Simulation summary

r2SCAN+rVV10 run on Ge3Bi2S6 [Cm] finished: lattice constant a = 6.600 Å, lattice constant b = 3.811 Å, lattice constant c = 20.22 Å
HSE06 run on NiPS [P21/c], (010) surface, 8.2 Å film finished: density of states within about 0.2 eV of the Fermi level = 0.182 states/eV per atom
PBEsol run on Hg₃CdSe₄ [I4̄2m], Bi at the Se position, 1 in 16 (remark: doubtful: it includes the strain energy of another functional's geometry) finished: substitution energy = 1.59 eV
LDA run on AgBSe₂ [P1̄] finished: hole mass (harmonic mean over directions) = 0.592 m_e
WC run on AuRhNb [I4mm], (110) surface plane, 4.7 Å film finished: density of states within about 0.2 eV of the Fermi level = 0.821 states/eV per atom
r²SCAN run on ZnCoY₂ [Fm3̄m], (110) surface plane, 9.6 Å film finished: work function = 3.26 eV
OFR2 run on Sr3Pd2Al9 [Immm], Sn substituting for Al (4-fold site), 11.1% Sn finished: density of states within about 0.4 eV of the Fermi level = 0.398 states/eV per atom
LDA run on alpha-quartz GeO₂ [P3₁21], Zn at the Ge position, 1 in 9 (remark: doubtful: it includes the strain energy of another functional's geometry) finished: substitution energy = 5.42 eV
LDA run on CuMgCa [P4/nmm] finished: density of states within about 0.2 eV of the Fermi level = 0.627 states/eV per atom
r²SCAN run on ScZnGaO4 [R3m] finished: calculated widest gap near the Fermi level = 2.889 eV, calculated gap between filled and empty levels = 2.889 eV
HSE06 run on ScYGe₄ [P2/c] finished: formation energy = -0.44 eV per atom
SCAN+rVV10 run on Pb₅Se₂Te₃ [Fmmm], Au at the Pb position (next to 5 Se and 1 Te), 1 in 15 (remark: doubtful: it includes the strain energy of another functional's geometry) finished: substitution energy = 1.84 eV
r2SCAN+D4 run on La₆P₅S [C2/m], (010) surface plane, 12.6 Å film finished: work function = 2.90 eV
optPBE-vdW run on NbMnPt14 [P4/mmm], Al substituting for Pt (site 1 of 5), 1 in 28 (remark: doubtful) finished: net spin moment of the cell = 8.508 μB
r2SCAN+D3(BJ)-ATM run on ScPdCu [Cmcm], (100) surface, 4.2 Å film finished: work function = 4.10 eV
SevenNet-l3i5 (machine-learned potential) run on 4H(a)-TaSe₂, Sn at the Se position (site 1 of 4), 1 in 32 (remark: doubtful: it includes the strain energy of another functional's geometry) finished: substitution energy = 2.71 eV
BEEF-vdW run on VMo₂WTe₈ [P3m1], neutral missing Te atom (site 4 of 8), 36-atom cell, from the pure elements (remark: doubtful: it includes the strain energy of another functional's geometry) finished: formation energy = 1.89 eV
HSE06 run on Mo₂WNb₃, (010)-oriented film, about 8 Å thick ({100} on the underlying tetragonal axes), with Ta for the outermost Mo finished: work function = 3.75 eV
HSE06 run on Zn₂AuBaSi [I4mm], (100) surface plane, 6.6 Å film finished: density of states within about 0.2 eV of the Fermi level = 0.418 states/eV per atom
PBEsol run on Hf2Zr3TiN6 [C2/m], V substituting for Hf, 1 in 6 finished: density of states within about 0.4 eV of the Fermi level = 0.378 states/eV per atom, spin polarisation near the Fermi level = 0.61 %, largest spin moment on one atom = 0.690 μB
vdW-DF3-opt2 run on Ru₃TiSc₂Si₃ [Amm2] finished: density of states within about 0.2 eV of the Fermi level = 0.373 states/eV per atom
HSE06 run on Ni₄Co₂Zr, (101)-oriented film, about 11 Å thick (on the ordered crystal's own axes), with Pt for the outermost Ni finished: magnetic moment = 0.77 μB per atom
optPBE-vdW run on Al₆GaP₄As₃ [Imm2], neutral Ga antisite on the P site (site 2 of 2), 28-atom cell (remark: doubtful) finished: net spin moment of the cell = 0.500 μB, largest spin moment on one atom = 0.087 μB
LDA run on Pb₂MgS₃ [Immm], (001) surface plane, 12.2 Å film (remark: doubtful: it includes the strain energy of another functional's geometry) finished: surface energy = 0.50 J/m²